BaSr₂Ti₃O₉ [P4/mmm] by GGA-PBEsol -> mean electronic relative permittivity 6.511, long-wavelength refractive index (mean over directions) 2.552, birefringence (extraordinary less ordinary index) -0.001
SrCaFeSnO₆ [F-43m] by GGA-PBEsol -> magnetic moment 0.32 μB/atom
BeHg₃S₄ [P-43m], at 1 GPa by r²SCAN -> electron effective mass 0.12 m_e
TiWCo₅CuAl₄ [Pmmm] by MACE-MPA-0 (machine-learned potential) (remark: without LO-TO splitting) -> highest zone-center phonon 346 cm-1
KHg₂PSe₄ [I222] by HSEsol -> electron effective mass 0.15 m_e
LaYPt₄Ni₆ [Immm], ferromagnetic by GGA-PBEsol -> density of states within about 0.4 eV of the Fermi level 1.040 states/eV per atom, spin polarisation near the Fermi level -15.35 %, largest spin moment on one atom 0.280 μB
B₄N₂PSb [Cm] by r²SCAN -> formation energy -0.03 eV/atom
Ni₈Ag [I4/mmm] by GGA-PBEsol -> magnetic moment 0.52 μB/atom
Ca₃Cd₂AsP₃ [Cm] by GGA-PBEsol -> density of states within about 0.2 eV of the Fermi level 0.107 states/eV per atom
Fe2PtNiN [P4/mmm] by rVV10 -> elastic constant C13 143.7 GPa, elastic constant C33 348.5 GPa, elastic constant C44 76.28 GPa, largest spin moment on one atom 2.511 μB, magnetocrystalline anisotropy (positive for an easy axis) 0.274 meV/atom, magnetocrystalline anisotropy per volume (positive for an easy axis) 3.783 MJ/m³
TaNb₂MoW₁₂ [Fmmm], at 16 GPa by GGA-PBEsol -> density of states within about 0.4 eV of the Fermi level 0.423 states/eV per atom
Zr3Pt2NiGe3 [P3m1], +1% biaxial strain in the (11-20) plane, other dimensions held by r2SCAN-L -> calculated smallest direct gap 1.367 eV
Ti₄FeCo₃ [P4/mmm] by SevenNet-0 (machine-learned potential) (remark: without LO-TO splitting) -> highest zone-center phonon 256 cm-1
Ni4Cu3In3 [P2/m] by GGA-PBEsol (remark: without LO-TO splitting) -> highest zone-center phonon 274 cm-1
SiH₃Cl [Cmc2₁] by rVV10 -> volume 14.9 Å³/atom
MnC₁₈N₅H₁₆O₄ [P-1], uniaxial [001] strain of +4.5% by r²SCAN -> magnetic moment 0.09 μB/atom
ZrCoGe [Pnma], +0.5% biaxial strain in the (001) plane by r2SCAN+SOC -> density of states within about 0.4 eV of the Fermi level 0.669 states/eV per atom
BaPbSnO₄ [Cmc2₁] by GGA-PBEsol -> volume 15.9 Å³/atom
La₂Ag₃Al₄Ge [P-4m2] by mBEEF -> density of states within about 0.2 eV of the Fermi level 0.393 states/eV per atom
HfZrO₄ [Cmmm] by BEEF-vdW -> shear modulus (Hill average) 98.31 GPa, Young's modulus (Hill average) 253.3 GPa, Poisson's ratio (Hill average) 0.288, longitudinal speed of sound in a polycrystal 6.814 km/s, transverse speed of sound in a polycrystal 3.715 km/s
PuZn₂ [P6/mmm] by SevenNet-l3i5 (machine-learned potential) (remark: doubtful: it relaxed to a cell whose proportions differ from the given one's by over 8%) -> formation energy -0.26 eV/atom
Al₂TeSe [Ima2] by GGA-PBEsol -> formation energy -0.29 eV/atom
Si₅H₁₀N₂Te₂ [C2/c], at 6 GPa by HSE06 -> calculated smallest direct gap 2.732 eV, hole mass (harmonic mean over directions) 0.762 m_e
MnCo₄Ga₃ [Pmmm], ε_biax = +0.8% in the (100) plane by GGA-PBEsol -> longest distance from Mn to its first shell of neighbours 2.850 Å, strain normal to the (100) plane -1.089 %
CdBH₅ [C2/c], ε_biax = -1.5% in the (001) plane by HSE06 -> volume 10.2 Å³/atom
TaCo₄Al₅ [P4/mmm] by r²SCAN -> volume 12.3 Å³/atom
Ba₄In [I4/m] by GGA-PBEsol (remark: without LO-TO splitting) -> highest zone-center phonon 94 cm-1
MgCd₆ZnS₈ [P-42m], at 2 GPa by TM -> hole mass (harmonic mean over directions) 0.404 m_e
moganite (SiO₂) [C2/c], under +3% shear between [010] and [001] by r²SCAN -> electron effective mass 0.50 m_e [experiment: SiO2 (amorphous): electron mass = 0.5 m_e (film, tunnelling effective mass, thermally grown thin oxide, Fowler-Nordheim tunnelling)]
BaPbCu₂Se₂F₂ [P4mm] by r²SCAN -> median energy of the optical transitions 4.904 eV
MoNi₃Cu₄ [P-4m2] by r²SCAN -> calculated band gap 0.00 eV
Pb3MgSe4 [I4/mmm] by evGW@r2SCAN -> calculated band gap 0.90 eV